Calculated properties

[r²SCAN+rVV10] SiO2(101) surface (α-cristobalite) bearing 4.9 OH/nm² as single silanols, reaction Hf-O-H* + SiH3(NiPr2) → Hf-O-SiH3* + HNiPr2 (next cycle's ligand exchange; following O-H* + HfCl4 → O-HfCl3* + HCl and then O-HfCl3* + H2O → O-HfCl2(OH)* + HCl and then O-HfCl2(OH)* + H2O → O-HfCl(OH)2* + HCl and then O-HfCl(OH)2* + H2O → O-Hf(OH)3* + HCl; the grafted Hf is bonded to one O and one OH of the surface), 1.63 nm² surface cell: length of the new Si-O bond in the product = 1.62 Å, length of the new H-O bond in the product = 0.96 Å